{"formula": "atomic Cl adsorbed on a-Ta2O5 with 4.7 OH nm⁻²", "case": "coverage 0.79 per nm²", "xc": "HSE06-D3//r²SCAN+rVV10", "remark": "not checked against measurements; one small patch, and a learned potential made the glass; the surface is metastable, as it has a lower form", "energy of adsorption, negative when adsorption is favorable [eV]": -0.72, "ΔE_ads relative to ½ Cl2(g) [eV]": 0.59}
{"formula": "ZrCp(NMe2)3 adsorbed on amorphous SiO2 with 4.1 Si-CH3 per nm²", "case": "coverage 0.69 per nm², intact", "xc": "RPBE-D3//r²SCAN+rVV10", "remark": "not checked against measurements; one small patch, and a learned potential made the glass", "energy of adsorption, negative when adsorption is favorable [eV]": -0.86}
{"formula": "HfF4 adsorbed on the hydroxylated monoclinic ZrO2 (-111) surface (4.5 bridging OH/nm²)", "case": "coverage 0.75 per nm², intact", "xc": "r²SCAN+rVV10", "remark": "not checked against measurements; a bond of the surface opens", "energy of adsorption, negative when adsorption is favorable [eV]": -3.77}
{"formula": "TaF5 adsorbed on Si(100)-(2×1), with one OH and one H on each dimer, and every OH on the same side of the row", "case": "coverage 0.85 per nm², intact", "xc": "ωB97M-V//r²SCAN+rVV10", "remark": "not checked against measurements; counts from the monomer, though the vapour can be largely dimers", "energy of adsorption, negative when adsorption is favorable [eV]": -1.57}
{"formula": "IrH(PF3)4 adsorbed on Ir(111) with an O precoverage of 5.0 nm⁻²", "case": "1.61 nm² cell", "xc": "rev-vdW-DF2", "remark": "this method missed its lab check on clean surfaces", "Ead (negative = bound) [eV]": -0.68}
{"formula": "CH3CH(CH3)CH2CH(CH3)CH3 adsorbed on Ru(0001)", "xc": "optB88-vdW//rev-vdW-DF2", "remark": "the same calculation in rev-vdW-DF2 missed its lab check", "Ead (negative = bound) [eV]": -0.89, "energy of formation from CH4(g) and H2(g) [eV]": 2.85}
{"formula": "atomic N adsorbed on fluorinated anatase TiO2(101), with 5.2 terminal F and 5.2 bridging F per nm²", "case": "coverage 0.86 per nm²", "xc": "HSE06-D3//r²SCAN+rVV10", "remark": "not checked against measurements; a bond of the surface opens", "energy of adsorption, negative when adsorption is favorable [eV]": -0.92, "ΔE_ads relative to ½ N2(g) [eV]": 3.98}
{"formula": "CO adsorbed on the clean TiN(100) surface", "case": "coverage 0.86 per nm², intact", "xc": "rev-vdW-DF2", "remark": "the same calculation in r2SCAN+rVV10 missed its lab check; the program warned about an electronic state", "energy of adsorption, negative when adsorption is favorable [eV]": -0.86}